When the Ag-Pt-Cu compound AgPtCu (space group No. 129) is calculated with MACE-MPA-0 (machine-learned potential) (remark: without LO-TO splitting), the top optical phonon is 217 cm⁻¹. We ran r2SCAN meta-GGA on B₅N₃PAs (space group No. 44) (P = 4 GPa) (remark: without LO-TO splitting) and found that its top optical phonon is 1052 cm⁻¹. When the Ta-Ru-Co-Mg compound TaRuCoMg (space group No. 216) is calculated with DFT (PBEsol) (remark: without LO-TO splitting), the top optical phonon is 342 cm⁻¹. When N₂S₃O₂ (space group No. 15) (P = 2 GPa) is calculated with PET-OMat-S+D3(BJ) (machine-learned potential) (remark: without LO-TO splitting), the top optical phonon is 1116 cm⁻¹.